Computed values

* zinc-blende ZnS, chromium atom occupying a zinc lattice site, N↑ − N↓ equivalent to 3 μB at q = +1 and 4 μB at q = 0: DD-r2SCAN (remark: such values missed their lab check) luminescence band width at 0 K for capture of an electron by the defect with charge +1 0.26 eV, FWHM at 0 K of the luminescence from hole capture by a centre of charge 0 0.26 eV